Simulation summary

formula  symmetry  case  method  remark  result
Na2CoF2Cl2  C2/m  -  HSE  -  calculated ε(lowest unoccupied) − ε(highest occupied) 4.630 eV; highest spin magnetic moment among all atomic sites 2.708 μB
In4GaN5  I-4  C substituting for N (next to 4 In), 1 in 15  GGA-PBEsol  doubtful: the moment doesn't fit the electron count, so bands are partly filled on this k-mesh  calculated ε(lowest unoccupied) − ε(highest occupied) 0.000 eV